DFT results

DFT-PBEsol gives a freestanding sheet of ordered GeS0.5Se0.5 (on the lattice of Sn2SSe) an avg. NN distance r_NN of 2.422 Å, a thickness t measured between outermost atomic centres of 2.439 Å and a mean radius of the first coordination shell around the germanium site of 2.734 Å.
DFT-PBEsol predicts that PdPtGe [Amm2, No. 38] (+3.6% shear strain between [010] and [001]) has an avg. NN distance r_NN of 2.497 Å, a minimum distance from Pd to its nearest neighbors of 2.425 Å and a maximum first-shell bond length around palladium of 2.921 Å.
DFT-PBEsol predicts that a freestanding sheet of ScSbS3 has an avg. NN distance r_NN of 2.515 Å, a thickness t measured between outermost atomic centres of 6.763 Å, a cell length a of 3.598 Å, a b-axis lattice constant of 13.94 Å and a Sc-site bond length averaged over the 3 nearest neighbours of 2.466 Å.
DFT-PBEsol predicts that a freestanding sheet of GeBi2Te4 (on the lattice of MnBi2Te4) has an avg. NN distance r_NN of 2.998 Å, a thickness t measured between outermost atomic centres of 11.03 Å and a Ge-site bond length averaged over the 6 nearest neighbours of 2.962 Å.
DFT-PBEsol predicts that Mg2InAl3O8 [Cm] (-2.4% biaxial strain in the (100) plane, other dimensions held) has an avg. NN distance r_NN of 1.882 Å, a minimum distance from Al to its nearest neighbors of 1.784 Å and a maximum first-shell bond length around aluminum of 2.003 Å.
DFT-PBE gives BePdF6 [R-3] (-3.6% biaxial strain in the (0001) plane, other dimensions held) an avg. NN distance r_NN of 1.772 Å, a minimum distance from Be to its nearest neighbors of 1.748 Å and a maximum first-shell bond length around beryllium of 1.748 Å.
DFT (LDA) gives TaVF [Cm, No. 8] (+3% biaxial strain in the (001) plane, other dimensions held) an avg. NN distance r_NN of 2.140 Å, a minimum distance from V to its nearest neighbors of 2.035 Å and a maximum first-shell bond length around vanadium of 2.212 Å.
r2SCAN+rVV10 gives caesium fluoride (CsF) [Fm-3m, No. 225] (on the lattice of TlF) an avg. NN distance r_NN of 2.756 Å and a Cs-site bond length averaged over the 6 nearest neighbours of 2.756 Å.
DFT-PBEsol gives Zr4SiC [Imma, No. 74] (+1.6% biaxial strain in the (001) plane, other dimensions held) an avg. NN distance r_NN of 2.349 Å, a minimum distance from Si to its nearest neighbors of 2.570 Å and a maximum first-shell bond length around silicon of 2.589 Å.
DFT-r2SCAN gives chalcopyrite cadmium silicon diphosphide (on the lattice of CdGeP2) an avg. NN distance r_NN of 2.375 Å and a Si-site bond length averaged over the 4 nearest neighbours of 2.294 Å.
DFT-PBEsol predicts that a freestanding sheet of BaSn3O4 has an avg. NN distance r_NN of 2.186 Å, a thickness t measured between outermost atomic centres of 2.488 Å, a cell length a of 4.248 Å, a b-axis lattice constant of 7.173 Å and a Ba-site bond length averaged over the 4 nearest neighbours of 2.496 Å.
DFT (LDA) predicts that Li2TiMoO6 [R-3] (on the lattice of Li2HfMoO6) has an avg. NN distance r_NN of 1.951 Å and a Ti-site bond length averaged over the 6 nearest neighbours of 1.973 Å.
DFT-PBEsol predicts that CaCdAsI [Pmm2, No. 25] (on the lattice of CaZnAsI) has an avg. NN distance r_NN of 2.683 Å and a Cd-site bond length averaged over the 2 nearest neighbours of 2.485 Å.
DFT-PBEsol predicts that a sheet of MoSe2 (-1% biaxial strain in its plane) has an avg. NN distance r_NN of 2.509 Å, a thickness t measured between outermost atomic centres of 3.353 Å, a minimum distance from Se to its nearest neighbors of 2.509 Å and a maximum first-shell bond length around selenium of 2.509 Å.
DFT (LDA) gives GaAlO3 [R3c, No. 161] (+1% biaxial strain in the (0001) plane, other dimensions held) an avg. NN distance r_NN of 1.885 Å, a minimum distance from O to its nearest neighbors of 1.878 Å and a maximum first-shell bond length around oxygen of 2.084 Å.
DFT-PBE gives GeTi2O6 [C222] (on the lattice of GeHf2O6) an avg. NN distance r_NN of 1.861 Å and a Ti-site bond length averaged over the 4 nearest neighbours of 1.893 Å.